Zr4BN3 (Pm-3m) by r²SCAN -> density 6.88 g/cm³, energy above competing phases 21 meV/atom, cohesive energy 7.07 eV/atom, states at Fermi level 0.30 per eV per atom
pyrope (Mg3Al2Si3O12) by r²SCAN -> density 3.57 g/cm³, energy above competing phases 17 meV/atom, cohesive energy 6.13 eV/atom [measured: density 3.559 g/cm³ (pyrope garnet, from unit cell)]
ScHf5N3 (C2/m) by r²SCAN -> density 11.76 g/cm³, energy above competing phases 75 meV/atom, cohesive energy 6.93 eV/atom, states at Fermi level 0.37 per eV per atom
SrCu2As2 (I4/mmm) by r²SCAN -> density 6.39 g/cm³, energy above competing phases 11 meV/atom, cohesive energy 3.66 eV/atom, states at Fermi level 0.35 per eV per atom
monoclinic diterbium trioxide by r²SCAN -> density 8.70 g/cm³, energy above competing phases 25 meV/atom [measured: density 8.561 g/cm³ (monoclinic)]
HfRhGe (Pnma) by r²SCAN -> density 12.02 g/cm³, energy above competing phases -83 meV/atom, cohesive energy 6.19 eV/atom, states at Fermi level 0.64 per eV per atom
Cu2HgSnTeS3 (Cm) by r²SCAN+rVV10 -> density 6.04 g/cm³, energy above competing phases 69 meV/atom, cohesive energy 3.33 eV/atom
CdAl4Sb4S (R3m) by r²SCAN -> density 4.28 g/cm³, energy above competing phases 9 meV/atom, cohesive energy 3.25 eV/atom